First-principles data

According to r2SCAN, HfZr5Al3 (P6_3/mcm, #193) has a colour CIELAB (L*) of 77, a colour CIELAB (a*) of 0.00, a colour CIELAB (b*) of -1 and a colour CIELAB (C*) of 1.